Computed values

When In5N3As2 in I4/mmm (at 6 GPa) is calculated with r²SCAN, the atomic volume is 16.6 Å3/atom.

We ran r²SCAN on Lu3Pb7 in Cmmm, orthorhombic and found that its atomic volume is 27.6 Å3/atom.

When Ni5Si in P-62m, hexagonal is calculated with mBEEF, the atomic volume is 10.3 Å3/atom.

When Ti2Ta2N3 in I4/mmm is calculated with SOGGA, the atomic volume is 11.0 Å3/atom.

We ran HSE06 on TiRuPtAl in I-4m2 and found that its atomic volume is 14.2 Å3/atom.

When KScSe2 in P3m1 is calculated with PET-OMAD-S+D3(BJ) (machine-learned potential), the atomic volume is 26.4 Å3/atom.

We ran r²SCAN on InCu2SnBi in C2/m and found that its atomic volume is 21.9 Å3/atom.

We ran optPBE-vdW on Mg2Nb2Sc in I4/mmm, tetragonal and found that its atomic volume is 20.1 Å3/atom.